Na2Tl [P-3m1]; r²SCAN; net magnetic moment μ: 0.00 μB/atom
KAuS2 [P4/mbm]; G0W0 with the Bethe-Salpeter equation (from r2SCAN); lowest direct excitonic transition energy from G₀W₀ and the Bethe–Salpeter equation: 2.16 eV; calculated binding energy of the exciton associated with the optical gap: 0.51 eV
CaIn2Te3 [Immm]; r2SCAN+rVV10, from the optical spectrum; intraband plasma energy ħω_p: 3.99 eV
KNbN2 [R-3m], temperature: 600, bands: hse06, doping: 21; Boltzmann transport at a constant relaxation time (r2SCAN's bands fitted to HSE06's, with spin-orbit coupling); thermopower at 600 K for hole doping of 10²¹ cm⁻³ within the constant scattering time approximation: 94 uV/K; conductivity mass for p-type doping of 10²¹ cm⁻³ at 600 K: 0.59 m0; p-type Fermi surface complexity factor Nv*K* (10²¹ cm⁻³, 600 K): 4.8; (S²σ)_max for hole doping (CRTA, τ = 10 fs, T = 600 K): 38.4 μW/(cm K²); (S²σ)_max for hole doping along the highest-PF axis (CRTA, τ = 10 fs, T = 600 K): 53.4 μW/(cm K²); thermoelectric power factor (PF) anisotropy ratio, best/worst axis, with hole doping optimised for the best axis (T = 600 K): 4.7